Within rev-vdW-DF2, the reaction NH* → H* + N* on Al/Co-terminated CoAl(110) precovered with 6.6 AlCl per nm² (in-plane cell area 0.91 nm²) (remark: not checked against measurements) is found to have a reaction energy for separately adsorbed reactants and products of 0.09 eV.
the exchange reaction Al(CH3)2Cl(g) + BCl3(g) → Al(CH3)Cl2(g) + BCl2CH3(g) was studied in transition-state theory with Eckart tunneling on PW6B95-D3(BJ)//ωB97X-D3(BJ) (remark: not checked against measurements), where its log10 k at 100 °C (high-pressure limit, k in cm³ molecule⁻¹ s⁻¹) equals -16.8, its log10 k at 200 °C (high-pressure limit, k in cm³ molecule⁻¹ s⁻¹) equals -16.4, its log10 k at 300 °C (high-pressure limit, k in cm³ molecule⁻¹ s⁻¹) equals -16.1 and its log10 k at 400 °C (high-pressure limit, k in cm³ molecule⁻¹ s⁻¹) equals -15.9.
Within optB86b-vdW, a parallel bilayer of GaSe-type AlSe on GaSe midway between AbbA BccB and AbbA CaaC stacking (bottom-up stacking notation, uppercase anions, strained into a commensurate 1×1 cell) (remark: not checked against measurements; sensitive to the choice of valence shells) is found to have a relative stacking energy (AbbA BccB set to zero) of 13.67 meV per unit cell and a perpendicular distance between facing atomic planes of neighbouring layers of 3.362 Å.
Within LDA, an α-In2Se3-type monolayer of GaInSSe2 with Se-Ga-S-In-Se stacking from the bottom (AbCaB form (two octahedral metals, centred middle anion) strained to the polar lattice, vs. polar form with the bottom metal fourfold) (remark: not checked against measurements) is found to have an energy relative to the polar phase of 577.02 meV per 5-atom cell.
The nearest metal to an H on metal at an O vacancy holding two H (charge 0) in amorphous indium gallium oxide with an atomic In:Ga ratio of 2:1 was studied in LAK on r2SCAN geometries (remark: such values missed their lab check; a learned potential made the glass; some sites aren't minima in HSE06; some sites include a lasting rearrangement of the glass), where its mean absolute ⁷¹Ga NQCC (C_Q) across 9 sites where that atom is Ga equals 18.6 MHz, its smallest magnitude of the ⁷¹Ga quadrupole coupling constant C_Q over 9 sites where the metal is Ga equals 7.1 MHz, its maximum magnitude of C_Q(⁷¹Ga) over 9 such Ga sites equals 35.4 MHz, its std. dev. (1σ) of abs(C_Q) for ⁷¹Ga over 9 sites where the atom is Ga equals 8.9 MHz, its mean absolute ⁷¹Ga quadrupolar coupling constant C_Q for the 5 GaO_3H_1 sites equals 18.0 MHz and its mean absolute ⁷¹Ga quadrupolar coupling constant C_Q for the 4 GaO_4H_1 sites equals 19.4 MHz.
Within LAK on r2SCAN geometries, SrTiO3 in the cubic Pm-3m structure with 2.08% of the O atoms replaced by F (1.0×10²¹ cm⁻³) (periodic charge-neutral doping, pristine r2SCAN lattice constants, SOC not included) (remark: not checked against measurements; forms that distort the whole host were lower) is found to have an EF − EC (undoped host with the same number of electrons in jellium) of 0.149 eV.
The reaction O-H* + SiH3(NiPr2) → O-SiH3* + HNiPr2 (first ligand exchange) on dried amorphous SiO2, with strained, exposed Si and 1.4 free OH per nm² (in-plane supercell area of 1.45 nm²) was studied in rev-vdW-DF2//r2SCAN+rVV10 (remark: r2SCAN+rVV10 missed its lab check on barriers; a more strongly bound state lies off this path; may bind too strongly, as part of the slab is held; one patch of a glass that a learned potential made; the gas binds more strongly elsewhere, from where a barrier would be higher), where its barrier height ΔE‡ referenced to the adsorbed reactant state equals 0.19 eV.
Within HSE06, an N dangling bond back-bonded to two Si with F added, near the interface of Si3N4 with the polar faces of GaN (N-face (000-1) GaN/a-Si3N4 interface 2, 1.8 Å into the Si3N4) (remark: one site in one model) is found to have a net magnetic moment (spin only) in charge state 0 of 0.00 μ_B, a nearest-neighbor distance of the F atom, to N, charge state 0 of 1.440 Å and a Q(F) from IAO analysis, charge state 0 of -0.22 e.
A Ga atom (bonded to 4 O; 3.29 Å from the defect) at an O vacancy holding two H (charge +2; as one H on metal and a hydroxyl; the missing O was bonded to 1 Ga and 3 Zn; nearest metals Ga at 1.6 Å, Zn at 2.1 Å, Zn at 2.1 Å, Zn at 2.6 Å and In at 3.4 Å) in non-crystalline In–Ga–Zn oxide with [In]:[Ga]:[Zn] = 1:3:6 was studied in r²SCAN (remark: such values missed their lab check; a learned potential made the glass; the sign means little, as η is near 1), where its ⁷¹Ga quadrupole coupling C_Q (eQV_zz/h) equals -12.8 MHz and its electric field gradient asymmetry parameter equals 0.94.
Ni on Al's site in wurtzite AlN (space group P63mc) (charge -2, 1 unpaired electron, no free-carrier scattering, 1e20 defects/cm³) was studied in r2SCAN + T-matrix and Boltzmann transport (remark: this method missed its lab check on dopants that give free carriers; the defect's scattering is probably a little low; leaves out scattering by the defect's spin or reorientation), where its defect contribution to the mean phonon scattering rate at 2 THz equals 1.1 ns⁻¹, its defect contribution to the mean phonon scattering rate at 3 THz equals 190 ns⁻¹, its defect contribution to the mean phonon scattering rate at 4 THz equals 61 ns⁻¹, its defect contribution to the mean phonon scattering rate at 6 THz equals 88 ns⁻¹, its defect contribution to the mean phonon scattering rate at 8 THz equals 140 ns⁻¹ and its defect contribution to the mean phonon scattering rate at 12 THz equals 140 ns⁻¹.
An ordered monolayer of the carboxylic acid C13H10O2 (R-COOH → RCOO* + H*, R = biphenyl-4-yl, H* on a surface anion) on bare GaN(10-10) (3.04 molecules per nm², 1 per cell) was studied in optB88-vdW on rev-vdW-DF2 geometries (remark: not checked against measurements), where its per-molecule reaction energy ΔEr (from the uncoated surface and gaseous reactant, ΔEr < 0 favorable) equals -4.48 eV.
A Ga atom (neighbours O at 1.79, 1.83, 1.86 and 1.94 Å; nearest metal Ga at 2.89 Å; 1.94 Å from the defect) at an O vacancy (charge +2; the missing O was bonded to 3 Ga; nearest metals Ga at 1.9 Å, Ga at 2.1 Å, Ga at 2.4 Å, Ga at 3.5 Å and Ga at 3.5 Å) in amorphous form of Ga2O3 was studied in r²SCAN (remark: such values missed their lab check; a learned potential made the glass), where its ⁷¹Ga quadrupole coupling C_Q (eQV_zz/h) equals 24.6 MHz and its electric field gradient asymmetry parameter equals 0.52.
Within transition-state theory on RPBE with PBEsol's prefactor, a single Mo adatom on a 1-ML pseudomorphic Ru overlayer on W(110) (remark: not checked against measurements; the clean slab's structure differs between functionals; the added element's arrangement is assumed) is found to have a rate constant k_hop(25 °C) per path, easiest direction of 9.3 s⁻¹, a rate constant k_hop(100 °C) per path, easiest direction of 2000 s⁻¹, a rate constant k_hop(250 °C) per path, easiest direction of 920000 s⁻¹ and a rate constant k_hop(400 °C) per path, easiest direction of 2.8e+07 s⁻¹.
Within HSE06, an N vacancy with added F near the interface of Si3N4 on Si(001) (3.7 Å into the amorphous Si3N4 from interface 1) (remark: one site in one model; this method missed its lab check) is found to have a Fermi-contact term A_iso for Si-29, atom of highest spin density, q = +1 of -341.5 MHz.
Within r2SCAN ΔSCF on r2SCAN+rVV10 geometries, a C atom (in C6H18HfN3; bonded to 3 H and N; one of 6 alike) of the adsorbed product of the step Hf(NMe2)4 → Hf(NMe2)3* + NMe2* on clean InP(110) surface (surface concentration Γ = 0.68 nm⁻²) (remark: not checked against measurements; the product may have lower forms) is found to have a core-level C 1s binding-energy shift relative to C bonded to 3 H and N in gaseous Hf(NMe2)4, a mean over 8 such atoms of 0.03 eV, an initial-state part of the C 1s shift relative to C bonded to 3 H and N in gaseous Hf(NMe2)4, a mean over 8 such atoms of 1.23 eV and a final-state effect on the carbon 1s binding-energy shift relative to carbon bonded to 3 H and N in gas-phase Hf(NMe2)4, averaged over 8 such sites of -1.20 eV.
Within HSE06, near-interface O interstitial in the m-HfO2(001)/a-SiO2 stack (distance to interface 1 = 5.5 Å, in a-SiO2, CN(O) = 1 at q = +2, CN(Si) = 2 at q = -2) (remark: one site in one model; the defect moves or rebonds away from this site; its depth differs with its charge; this method missed its lab check) is found to have a Fermi-contact term A_iso for O-17, atom of highest spin density, q = +2 of -41.2 MHz.
The reaction F(g) → F(surface) on (2×2) fcc-hollow O adlayer (0.25 ML) on Ir(111) with a further 3.9 F per nm² adsorbed (surface area of 1.02 nm² per cell) was studied in rev-vdW-DF2//r2SCAN+rVV10 (remark: r2SCAN+rVV10 missed its lab check), where its mean ΔE_rxn from zero up to this coverage equals -3.67 eV.
Within r²SCAN, a Zn atom (neighbours O at 1.91, 2.00 and 2.09 Å; nearest metal Zn at 2.61 Å; 2.27 Å from the defect) at an O vacancy holding one H (charge 0; as H on metal; the missing O was bonded to 1 Ga and 3 Zn; nearest metals Ga at 2.0 Å, Zn at 2.0 Å, Zn at 2.3 Å, Zn at 2.4 Å and Ga at 3.6 Å) in amorphous Ga-Zn oxide (Ga:Zn = 1:2) (remark: not checked against measurements; a learned potential made the glass; the isotropic part lacks core polarization; this form is never the stable one in HSE06) is found to have a ⁶⁷Zn Fermi contact coupling constant of 317 MHz, a principal ⁶⁷Zn hyperfine coupling constant of smallest magnitude of 304 MHz, a ⁶⁷Zn hyperfine coupling Ayy (intermediate-magnitude principal value) of 305 MHz and a largest-magnitude principal value of the ⁶⁷Zn hyperfine tensor of 342 MHz.
A substitutional chromium impurity at the lanthanum site (Cr_La) in hexagonal La2O3 (space group P-3m1) (net magnetization 3 μB (q = 0), 4 μB (q = -1)) was studied in HISS + one-dimensional multiphonon theory with HSE06 coupling (remark: one vibration describes it poorly; from an extrapolated curve; depends on where the coupling is taken; such values missed their lab check badly, and real capture can be far faster), where its electron-capture cross section of the 0 charge state at 300 K, direct multiphonon process equals 2.6e-16 cm².
A substitutional mercury impurity at the silicon site (Hg_Si) in zincblende SiGe (an ordered alloy, charge 0, spin 1, about C3v symmetry, nucleus: Si with 4 Ge at 2.39 to 2.41 Å, 2.39 Å from the atom with the most spin, mean of 6 alike) was studied in HSE06 (remark: the ground state is unsure), where its Voronoi spin population of the atom equals 0.037 electrons, its local p-channel spin population (PAW-sphere projection) equals 0.011 electrons and its atomic d spin population ρd (PAW sphere) equals 0.003 electrons.
Within RPBE at r2SCAN's lattice, C on O's site next to Si on Hf's site in HfZrO4 (space group Pc) (polar orthorhombic phase, Hf and Zr in alternate (001) planes, charge -2, at a 4-fold site of O, C1 symmetry, local vibrational mode: the 2nd highest of 3) (remark: its lab check passed, but had no case like this; the structure may be metastable in r2SCAN) is found to have a harmonic wavenumber of 821 cm-1.
Within r2SCAN ΔSCF, a Zn atom (with a share of the trapped electrons; neighbours O at 2.00, 2.04 and 2.09 Å; nearest metal Zn at 2.60 Å; 4.53 Å from the defect) at interstitial H (charge -1; as a hydroxyl; nearest metals Zn at 2.5 Å, Zn at 2.5 Å, Zn at 2.5 Å, Zn at 2.6 Å and Zn at 3.1 Å) in amorphous In-Zn oxide (In:Zn = 1:5) (remark: not checked against measurements; a learned potential made the glass; it may ionize in a larger cell; metals trap two of the electrons, and in HSE06 such forms are almost never as stable as charge +1; without the cell's charged background, about 0.2 eV higher per unit of positive charge) is found to have a Zn 2p core-level binding energy shift relative to the Zn average in the defect-free film of -0.08 eV.
Within rev-vdW-DF2 on r2SCAN+rVV10 geometries, the reaction Al-O + HCl → Al-Cl + H-O of one molecule with one Al-O bond in amorphous Zr2Al2O7 network (3-bond average, typical sites) (remark: the same calculation in r2SCAN+rVV10 missed its lab check on reaction energies; a learned potential made the glass; the search is unsure in glasses with a metal; many such bonds gave no path; at some sites the attacked bond doesn't fully break; at some sites it includes a lasting rearrangement of the glass) is found to have a ΔrE relative to the infinitely separated molecule and glass, negative if exoergic of 1.91 eV.
Within LDA, KNbO3 perovskite ((111)-oriented film under 0% biaxial strain, space group R3m, pseudocubic axes with a ≤ b ≤ c, single domain, 0 K, constant strain) (remark: the same calculation in r2SCAN+rVV10 missed its lab check; functionals give different space groups; seems to include a switch that may be irreversible; the cell is polar, so this may be a frozen ferroelectric's response) is found to have an out-of-plane dielectric constant between fields of ±1 MV/cm of 197, a field-induced polarization perpendicular to the film at 1 MV/cm, for the stiffer field polarity of 9.10 μC/cm² and an out-of-plane energy storage density at 1 MV/cm (stiffer polarity) of 4.96 J/cm³.
amorphous AlN with one added Sb atom (defect charge 0, energetically preferred site of each cell, arithmetic mean over cells) was studied in r2SCAN+rVV10 on r2SCAN geometries (remark: not checked against measurements; a learned potential made the glass; charge or spin leaves the guest in some cells; the glass settled further in some cells), where its heat of solution relative to bulk Sb equals 3.03 eV and its solution energy referenced to the isolated Sb atom equals 0.24 eV.
B diffusion along the coincidence interface of Rh(111) with Ti(0001) (matched at 16:13 surface cells, rotated by 13.9°, Ti strained by 1.6% and 1.6%) was studied in RPBE (remark: the same calculation in r2SCAN missed its lab check; an idealized interface; metastable, as the host can rebuild around the defect), where its Q along [-101] (formation + migration) equals 1.51 eV, its Q along [1-21] (formation + migration) equals 1.51 eV, its activation energy difference relative to bulk diffusion, along the easiest direction equals -0.54 eV and its Qgb − Qv + E_seg (minimum over directions, E_seg < 0 for segregation) equals -0.75 eV.
A C atom (in a molecule with no bond to the surface; bonded to 3 H and N; one of 10 alike) of intact adsorbed Ta(NMe2)5 on β-Si3N4(0001) surface with 6.0 NH2 and 6.0 NH groups per nm² (surface concentration Γ = 0.67 nm⁻²) was studied in r2SCAN on r2SCAN+rVV10 geometries, where its C Bader charge (ground state) equals 0.36 e, its q_Bader(C) with the core hole (hole charge included) equals -0.75 e, its Bader electron gain ΔN of the adsorbate in response to core ionization (overestimates the transferred charge) equals 0.04 and its initial-state ΔBE(C 1s) range across like atoms (max − min) equals 0.26 eV.
the gas-phase conversion of VOCl3 to VO(CH3O)Cl2 via protonolysis by CH3OH with release of HCl was studied in transition-state theory with Eckart tunneling on ωB97M-V//ωB97X-D3(BJ) (remark: this method missed its lab check on rates), where its log10 k at 100 °C (high-pressure limit, k in cm³ molecule⁻¹ s⁻¹) equals -19.5, its log10 k at 200 °C (high-pressure limit, k in cm³ molecule⁻¹ s⁻¹) equals -18.4, its log10 k at 300 °C (high-pressure limit, k in cm³ molecule⁻¹ s⁻¹) equals -17.6 and its log10 k at 400 °C (high-pressure limit, k in cm³ molecule⁻¹ s⁻¹) equals -17.0.
NH3* + Cl* -> NH2* + HCl* on Al/Ru-terminated RuAl (110) was studied in rev-vdW-DF2, where its N–H distance in the transition state, breaking bond equals 2.69 Å, its d(H–Cl) at the transition state for the incipient bond equals 1.31 Å, its ν‡ (magnitude of the imaginary frequency, fixed slab) equals 69 cm-1, its q_Bader(ads) at the TS equals -0.64 e and its change in forward activation energy on including zero-point energy equals -0.15 eV.
an extra Ar atom in amorphous TiSi (in one cell, at the most stable site, with nearby atoms Ti 2.63, Ti 3.04, Ti 3.14, Ti 3.18, Ti 3.26 Å away) was studied in r²SCAN (remark: a most stable site has a host atom moved to another place, and a lower one may have been missed; a learned potential made the glass), where its net Bader charge of the argon atom equals -0.16 e, its approximate V̄_Ar per atom equals 26.7 Å3 and its maximum atomic displacement in the host (occurring for Si) equals 2.47 Å.
Within PW6B95-D3(BJ)//ωB97X-D3(BJ), the gas-phase protolysis Sc(Me-amd)Cp2 + HCl → ScCp2Cl + HMe-amd (HMe-amd: N,N'-dimethylacetamidine, Me-amd: N,N'-dimethylacetamidinate) (remark: the same calculation in ωB97M-V missed its lab check on activation energies) is found to have an enthalpy change at 298 K from the separated reactants to the singlet activated complex of step 1 of 2 of -36.1 kJ/mol.
an MFM capacitor of tetragonal (P4mm) PbTiO3 (001) with its VN(001) top and bottom electrodes shorted (16 cation planes thick, ending in TiO2 below and PbO above, rock-salt VN strained to fit the film, abrupt single-domain model, polarized toward the top interface) was studied in r2SCAN+rVV10 (remark: not checked against measurements; the electrode is strained by up to 5.3%; sensitive to spin; carriers spilled into the film in r2SCAN+rVV10, so barriers and fields reflect a pinned band edge, not the interface), where its electric displacement field (D) at the film midplane equals 90.0 μC/cm².